Calculated properties

| crystal | symmetry | system | functional | remark | result |
|---|---|---|---|---|---|
| SrCuTiH6 | F-43m | - | r²SCAN | - | net magnetic moment 0.11 μB per atom |
| C$_{7}$H$_{8}$O$_{2}$Te | P$\bar{1}$ | P = 4 GPa | HISS+SOC | - | mean electron effective mass 1.40 electron masses |
| ordered Si$_{0.5}$Sn$_{0.5}$ | I$\bar{4}$ | - | r²SCAN | - | hole mass (harmonic mean over directions) 0.127 m_e; shear modulus (Hill average) 42.50 GPa; Young's modulus (Hill average) 104.5 GPa; elastic constant C11 112.9 GPa; elastic constant C12 36.19 GPa |
| KAgCl$_{3}$ | R$\bar{3}$c | initial space group R$\bar{3}$c | GGA-PBEsol | doubtful: two programs disagree under PBEsol | reflectance at 589 nm 20.75 % |
| ZrCu$_{4}$Zn | F$\bar{4}$3m | - | PET-OMat-S (machine-learned potential) | without LO-TO splitting | highest zone-center phonon frequency 335 cm⁻¹ |
| MgLa$_{2}$TaO$_{6}$ | R$\bar{3}$ | - | r²SCAN-L | - | calculated band gap 0.00 eV |
| MgB$_{2}$GeO$_{6}$ | R$\bar{3}$ | - | r²SCAN | - | volume 8.7 Å³ per atom |
| Fe$_{3}$Co$_{2}$Pd | P$\bar{3}$m1 | - | r²SCAN | - | density of states within about 0.2 eV of the Fermi level 0.997 states/eV per atom; spin polarisation near the Fermi level -72.09 %; largest spin moment on one atom 3.122 μB |
| Ir$_{2}$Rh$_{4}$Al$_{3}$Ga$_{3}$ | Pmmm | +1.6% [100] uniaxial strain | r²SCAN | doubtful: the average over energy may be far from the value at the Fermi level itself, and can even change the other way | density of states within about 0.4 eV of the Fermi level 0.326 states/eV per atom |
| Ni$_{2}$Cu$_{4}$Al | R3m | (0001) biaxial strain, ε$_{∥}$ = -2.4%, ε$_{⊥}$ = 0 | HSE03 | - | density of states within about 0.2 eV of the Fermi level 0.289 states/eV per atom |
| SnMoSe$_{4}$ | Cm | - | MVS | - | calculated band gap 0.00 eV |
| WVO4 | I41md | - | GGA-PBEsol | - | formation energy -2.22 eV per atom |
| Mg$_{2}$SiSe$_{4}$ | P$\bar{3}$m1 | - | r²SCAN | - | formation energy -1.05 eV per atom |
| Bi$_{2}$Si$_{3}$O$_{9}$ | P6$_{3}$/m | biaxially strained by +1.5% in the (10$\bar{1}$0) plane | r²SCAN | - | hole mass (harmonic mean over directions) 2.265 m_e; energy relative to the unstrained cell 2.002 meV/atom; mean in-plane stress, positive in tension 1.841 GPa |
| LaYAl2O6 | R32 | - | GGA-PBEsol | - | volume 10.5 Å³ per atom |
| MgHf$_{3}$N$_{4}$ | Pm$\bar{3}$m | - | vdW-DF-cx | - | bulk modulus 252 GPa |
| TiNi4Ag | F-43m | at 10 GPa | r²SCAN | - | lattice constant a 6.550 Å; density 9.231 g/cm³; mean distance to the nearest neighbour 2.447 Å; mean distance from the Ag site to its 16 nearest neighbours 2.745 Å |
| Mn5Pt | Cmmm | - | GGA-PBEsol | - | volume 11.7 Å³ per atom |
| Ti7GaN2 | Fm-3m | - | r²SCAN | - | bulk modulus 173 GPa |
| ordered Sc$_{0.5}$Al$_{0.5}$N | C2/m | - | GGA-PBEsol | - | mean distance from the Sc site to its 6 nearest neighbours 2.181 Å |
| AgNaIn$_{2}$Te$_{4}$ | I$\bar{4}$2m | - | SCAN | - | calculated band gap 0.50 eV |
| Ta$_{3}$W$_{2}$Mo$_{3}$ | Imm2 | biaxially strained by -0.5% in the (010) plane | GGA-PBEsol | - | volume 16.1 Å³ per atom |
| Cr8Al | I4/mmm | -0.5% uniaxial strain along [001] | r²SCAN | - | density of states within about 0.2 eV of the Fermi level 0.676 states/eV per atom; energy relative to the unstrained cell 0.353 meV/atom; uniaxial stress, positive in tension -2.149 GPa |
| Ga4AlBAs6 | P3m1 | - | HSE | - | calculated smallest direct gap 0.713 eV |
| C$_{22}$H$_{18}$N$_{4}$O$_{6}$S$_{2}$ | P2$_{1}$/c | uniaxial strain ∥ [100]: +1.5%, transverse dimensions constant | DFT-LDA | - | hole mass (harmonic mean over directions) 4.808 m_e |
| TaTiNb5Pd | Immm | +2.4% uniaxial strain along [100] | BEEF-vdW | - | density of states within about 0.2 eV of the Fermi level 1.392 states/eV per atom; energy relative to the unstrained cell 3.531 meV/atom; uniaxial stress, positive in tension 2.588 GPa |
| Co$_{4}$Pt$_{4}$Ni | I4/mmm | - | r²SCAN | doubtful: it includes the strain energy of another functional's geometry | formation energy -0.09 eV per atom |
| La$_{4}$SbS$_{7}$ | P$\bar{4}$m2 | - | SevenNet-0 (machine-learned potential) | - | formation energy -1.72 eV per atom |
| PuIn$_{2}$ | Cmmm | (100) biaxial strain, ε$_{∥}$ = +2.25%, ε$_{⊥}$ = 0 | r²SCAN | not the ground state; doubtful: it relaxed to a cell whose proportions differ from the given one's by over 8% | net magnetic moment 0.00 μB per atom |
| Ti$_{5}$NbCu$_{6}$ | Immm | - | r²SCAN+SOC | - | formation energy -0.05 eV per atom |
| Al4Ni3Ag | P-4m2 | +1.6% uniaxial strain along [001] | WC | - | density of states within about 0.2 eV of the Fermi level 0.335 states/eV per atom |
| AuAgIn$_{2}$ | P3m1 | - | r²SCAN | - | density of states within about 0.2 eV of the Fermi level 0.391 states/eV per atom |